Simulation summary

## ScNb2O6 in P21/c
r2SCAN results
contrast of the reflectance between polarisations at 633 nm: 8 points
mean ε2 of the transitions between bands from 800 to 2500 nm: 5.5
mean absorption of a small sphere in water from 700 to 1350 nm: 19.2 μm² per μm³
mean absorption of a small sphere in water from 400 to 700 nm: 1.4 μm² per μm³